GAM gives Cu_{Si} in monoclinic Lu2Si2O7 in C2/m, no. 12 (site fraction 1/6) a total spin magnetic moment of the cell of 3 Bohr magnetons and a largest local magnetic moment (spin contribution) of 0.972 Bohr magnetons. DFT-PBEsol gives Sr substituting for Ba (10-fold site) in Ba2V3O9 in P21 (1 in 4) a total spin magnetic moment of the cell of 2 Bohr magnetons and a largest local magnetic moment (spin contribution) of 0.709 Bohr magnetons.